DFT results

one-shot HSE06 on r2SCAN+rVV10 orbitals and geometries gives a self-standing TiO2(001) film of 6 cationic layers derived from the bulk brookite structure (indexed on a 9.2 × 5.4 × 5.1 Å cell, with 2 × (O replaced by 2 F) on each face per 50 Å² cell) (remark: not checked against measurements; these methods wrongly put other TiO2 phases below rutile) an energy relative to the bulk rutile (P42/mnm) phase and free HF and H2O at 0 K of -76.8 meV per cation and an energy of the parent bulk crystal relative to bulk rutile (P42/mnm) of -42.7 meV per cation.